DFT results

Within r2SCAN+U, CsCe2Br6 (P-31m) is found to have an electron effective mass of 8.80 m0. Within r2SCAN+rVV10, Ag2PbPuBr8 (P-1) is found to have an electron effective mass of 29.00 m0. MgNiAl4O8 (R3m) was studied in r2SCAN+U, where its electron effective mass equals 0.41 m0. Y2Zr24O51 (Pmm2) was studied in DFT (r2SCAN), where its electron effective mass equals 0.97 m0. beta-NiC2O4 was studied in r2SCAN+U, where its electron effective mass equals 3.20 m0. Within DFT (r2SCAN), Zr2OS3 (C2/m) is found to have an electron effective mass of 2.10 m0. Li2ThS3 (C2/m) was studied in DFT (r2SCAN), where its electron effective mass equals 0.80 m0. Na2ZnBe2O4 (C2/m) was studied in DFT (r2SCAN), where its electron effective mass equals 0.44 m0. Ba2HOBr (P3m1) was studied in r2SCAN+rVV10, where its electron effective mass equals 1.90 m0. Within r2SCAN+U, GeV(BO3)2 (R-3) is found to have an electron effective mass of 1.30 m0. K3Nb2AsSe11 (Cc) was studied in r2SCAN+rVV10, where its electron effective mass equals 1.50 m0. BaSr2Ge3S9 (P-1) was studied in r2SCAN+rVV10, where its electron effective mass equals 1.60 m0. Within r2SCAN+rVV10, RaSrMgP2 (Cmc2_1) is found to have an electron effective mass of 0.40 m0. AgSbF6 (P4_2/mcm) was studied in DFT (r2SCAN), where its electron effective mass equals 0.54 m0. NaTlFe2I8 (C2/m) was studied in r2SCAN+U+rVV10, where its electron effective mass equals 20.00 m0. Within r2SCAN+rVV10, PtPuBr6 (C2/m) is found to have an electron effective mass of 5.00 m0. LiGa4I5 (I4) was studied in r2SCAN+rVV10, where its electron effective mass equals 0.34 m0. Within DFT (r2SCAN), La5O4(SeO3)2Br3 (C2/m) is found to have an electron effective mass of 2.40 m0. Within r2SCAN+rVV10, Rb2BaUSe4 (P2/m) is found to have an electron effective mass of 2.90 m0. Within DFT (r2SCAN), RbBF4 (Pnma) is found to have an electron effective mass of 0.58 m0. Within DFT (r2SCAN), SrGa2SiO6 (C2/c) is found to have an electron effective mass of 0.44 m0. CaVSbO6 (P-31c) was studied in DFT (r2SCAN), where its electron effective mass equals 1.40 m0. TlSbF6 (R-3m) was studied in DFT (r2SCAN), where its electron effective mass equals 0.98 m0. Sr2Mn(CO3)F5 (P2_1/c) was studied in r2SCAN+U, where its electron effective mass equals 20.00 m0. Within DFT (r2SCAN), TlPF6 (R-3) is found to have an electron effective mass of 0.75 m0. Within r2SCAN+rVV10, BaAg2SiTe3S (Cm) is found to have an electron effective mass of 0.48 m0. Within r2SCAN+rVV10, Cs2Li2PaTe4 (C2/m) is found to have an electron effective mass of 7.70 m0. Within r2SCAN+rVV10, C4H6N3NaO6 (P2_1/c) is found to have an electron effective mass of 7.20 m0. Within DFT (r2SCAN), LiLa4PdO8 (Cmmm) is found to have an electron effective mass of 3.70 m0. Sr2TiVO6 (C2/m) was studied in r2SCAN+U, where its electron effective mass equals 0.80 m0. CsSrZnCl5 (C2/c) was studied in r2SCAN+rVV10, where its electron effective mass equals 0.48 m0. Within DFT (r2SCAN), Na2Mn2Se3 (C2/c) is found to have an electron effective mass of 1.70 m0.